Simulation summary

| crystal | space group | system | functional | remark | result |
|---|---|---|---|---|---|
| ordered Sn0.25Si0.25Ge0.5O2 | #10 | sheared by +3.38% between the [001] and [010] axes | rigid-ion Morse (force field) | - | lowest optical phonon at the zone centre (negative if imaginary) -113.7 cm⁻¹ |
| AuSbO2 | #99 | - | SevenNet-l3i5 (machine-learned potential) | - | lowest optical phonon at the zone centre (negative if imaginary) 32.45 cm⁻¹ |
| ordered CdS0.25Se0.25Te0.5 | #6 | - | PET-OMat-S (machine-learned potential) | - | lowest optical phonon at the zone centre (negative if imaginary) 25.01 cm⁻¹ |
| KCuH3 | #140 | - | PET-OMat-S+D3(BJ) (machine-learned potential) | - | lowest optical phonon at the zone centre (negative if imaginary) 106.9 cm⁻¹ |
| Na3As (sodium arsenide) | #194 | - | GGA-PBEsol | - | lowest optical phonon at the zone centre (negative if imaginary) 59.93 cm⁻¹ |
| TiIr2Al | #123 | - | MACE-MPA-0 (machine-learned potential) | - | lowest optical phonon at the zone centre (negative if imaginary) 73.41 cm⁻¹ |
| NaBiO2 | #12 | - | MACE-MPA-0 (machine-learned potential) | - | lowest optical phonon at the zone centre (negative if imaginary) -68.95 cm⁻¹ |
| MoAl2 | P4/mmm | - | EAM (force field) | - | lowest optical phonon at the zone centre (negative if imaginary) -54.15 cm⁻¹ |
| KLaCr2O6 | #123 | 8 GPa | GGA-PBE | doubtful | lowest optical phonon at the zone centre (negative if imaginary) 129.7 cm⁻¹ |
| Ba2FeNbO6 (BFN) | #123 | - | SevenNet-l3i5 (machine-learned potential) | - | lowest optical phonon at the zone centre (negative if imaginary) -118.8 cm⁻¹ |
| NbTeF2 | P4/mmm | +1.2% biaxial strain in the (001) plane | GGA-PBEsol | - | lowest optical phonon at the zone centre (negative if imaginary) 69.79 cm⁻¹ |
| TiSiN2O | Cc | on the lattice of GeSiN2O | GGA-PBE | - | lowest optical phonon at the zone centre (negative if imaginary) 162.9 cm⁻¹; mean electronic relative permittivity 4.909; long-wavelength refractive index (mean over directions) 2.216 |
| LaHF | F-43m | at 12 GPa | MACE-MPA-0 (machine-learned potential) | - | lowest optical phonon at the zone centre (negative if imaginary) 245.0 cm⁻¹ |
| BN (boron nitride) | - | two-dimensional structure, biaxially strained in plane by +2.4% | PW91 | - | lowest optical phonon at the zone centre (negative if imaginary) 813.3 cm⁻¹ |
| GaAlNP | #26 | - | SevenNet-l3i5 (machine-learned potential) | - | lowest optical phonon at the zone centre (negative if imaginary) 81.74 cm⁻¹ |
| In2GaP3 | I-4m2 | -2% biaxial strain in the (001) plane | GGA-PBEsol | - | lowest optical phonon at the zone centre (negative if imaginary) 59.24 cm⁻¹ |
| Na2HCl | #166 | (0001) plane strained biaxially by -2.4% | PBEsol+D3(BJ) | - | lowest optical phonon at the zone centre (negative if imaginary) 147.2 cm⁻¹; mean electronic relative permittivity 2.925 |
| In3Al3P5As | #25 | - | GFN1-xTB (tight binding) | - | lowest optical phonon at the zone centre (negative if imaginary) 36.03 cm⁻¹ |
| δ1-molybdenum mononitride | - | - | PET-MAD-S 1.6 (machine-learned potential) | - | lowest optical phonon at the zone centre (negative if imaginary) 302.6 cm⁻¹ |
| Hf4CAs4 | #139 | - | PET-OMat-S (machine-learned potential) | - | lowest optical phonon at the zone centre (negative if imaginary) 21.05 cm⁻¹ |
| ZrSiS | P4/nmm | +2.4% biaxial strain in the (001) plane, other dimensions held | GGA-PBEsol | - | lowest optical phonon at the zone centre (negative if imaginary) 122.8 cm⁻¹ |
| ordered Hf0.5Ti0.5B2 | #191 | under uniaxial strain of +3.6% in the [0001] direction | WC | - | lowest optical phonon at the zone centre (negative if imaginary) 211.3 cm⁻¹ |
| AlBiO3 | #148 | (0001) plane strained biaxially by +2.4% | MACE-MPA-0+D3(BJ) (machine-learned potential) | - | lowest optical phonon at the zone centre (negative if imaginary) 107.6 cm⁻¹ |
| AgCu | #123 | - | LDA | - | lowest optical phonon at the zone centre (negative if imaginary) 155.9 cm⁻¹ |